Calculated properties

When Mn5Pd (P-62m, No. 189) is calculated with TPSS (remark: doubtful: it includes the strain energy of another functional's geometry), the formation energy is 0.12 eV per atom.
When Ca2HgO2Cl2 (C2/m, No. 12) is calculated with MS2 (remark: doubtful: it includes the strain energy of another functional's geometry), the formation energy is -2.14 eV per atom.
When MgPb2I6 (C2/m, No. 12) is calculated with r2SCAN+rVV10, the formation energy is -1.15 eV per atom.
When LiTiHf2O6 (I4/m, No. 87) is calculated with DFT-PBEsol, the formation energy is -2.72 eV per atom.
When CsSnF3 (R3c, No. 161) is calculated with DFT-PBEsol, the formation energy is -2.51 eV per atom.
When Ir3RhPt2 (P3m1, No. 156) is calculated with rMS-RPBEl (remark: doubtful: it includes the strain energy of another functional's geometry), the formation energy is 0.08 eV per atom.
When a sheet of WTiSeS3 is calculated with SOGGA, the formation energy is -0.91 eV per atom.
We ran WC on InB3N4 (Cm, No. 8) (remark: doubtful: it includes the strain energy of another functional's geometry) and found that its formation energy is -0.72 eV per atom.
We ran MS-B86bl on Sn3Si4C5 (P3m1, No. 156) (remark: doubtful: it includes the strain energy of another functional's geometry) and found that its formation energy is 0.91 eV per atom.
We ran vdW-DF-cx on NaLi2Y3S6 (C2/m, No. 12) and found that its formation energy is -2.11 eV per atom.
When MnNbCo4 (F-43m) is calculated with RPA@PBEsol (remark: doubtful: it includes the strain energy of another functional's geometry), the formation energy is -0.13 eV per atom.
When MoPt (Pmma) is calculated with DFT-r2SCAN, the formation energy is -0.35 eV per atom.
When C16H4F6P2S2 (P-1, No. 2) is calculated with r2SCAN+D3(BJ), the formation energy is -0.35 eV per atom.
We ran WC on Cs2Pb2STe2 (C2/m, No. 12) (remark: doubtful: it includes the strain energy of another functional's geometry) and found that its formation energy is -0.79 eV per atom.
When Cd2Zn4SeTe5 (P3m1, No. 156) is calculated with PET-OMat-S (machine-learned potential), the formation energy is -0.47 eV per atom.
We ran DFT-PBEsol on Fe5Ge2 (C2/m, No. 12) (in the ferromagnetic phase) and found that its formation energy is -0.09 eV per atom.
When Ti3MoZn2 (Cmmm, No. 65) is calculated with DFT-r2SCAN, the formation energy is -0.23 eV per atom.
When SrAg2SnSe4 (I-42m, No. 121) is calculated with PET-OMat-S (machine-learned potential), the formation energy is -0.68 eV per atom.
When MgNb3Ir2NiIn2 (Amm2) is calculated with rVV10 (remark: doubtful: it includes the strain energy of another functional's geometry), the formation energy is -0.21 eV per atom.
When Cu2SnS2Te (Imm2, No. 44) is calculated with WC, the formation energy is -0.21 eV per atom.
When Nb3Al2 (P4/mbm, No. 127) is calculated with DFT-r2SCAN, the formation energy is -0.34 eV per atom.
When Au3TeO3F3 (R3, No. 146) is calculated with DFT-HSE06, the formation energy is -0.54 eV per atom.
When NbW2Re4 (I4mm) is calculated with r2SCAN+rVV10 (remark: doubtful: it includes the strain energy of another functional's geometry), the formation energy is 0.06 eV per atom.
When LiHfIrSn (F-43m, No. 216) is calculated with RPA@r2SCAN (remark: doubtful: it includes the strain energy of another functional's geometry), the formation energy is -0.81 eV per atom.
We ran DFT-HSE06 on Ca3Ag2Al (P4/mmm, No. 123) and found that its formation energy is -0.23 eV per atom.
We ran BEEF-vdW on MnPt2 (Pnma) (remark: doubtful: it includes the strain energy of another functional's geometry) and found that its formation energy is -0.36 eV per atom.
When ZnPbSSe (R3m, No. 160) is calculated with DFT-PBEsol, the formation energy is -0.46 eV per atom.
We ran GAM on Co2Pt2Ni3 (R3m) (remark: doubtful: it includes the strain energy of another functional's geometry) and found that its formation energy is 0.05 eV per atom.
We ran DFT-PBEsol on In4GaAs4Bi (R3m) and found that its formation energy is -0.14 eV per atom.
When Ti2MnRu3 (P4/mmm, No. 123) is calculated with PET-OMat-S (machine-learned potential), the formation energy is -0.46 eV per atom.
When Sr2AgSn (P21/m, No. 11) is calculated with DFT-PBEsol, the formation energy is -0.49 eV per atom.
We ran MACE-MPA-0 (machine-learned potential) on Hf2ReS5Te (Cm) (remark: doubtful: it includes the strain energy of another functional's geometry) and found that its formation energy is -1.03 eV per atom.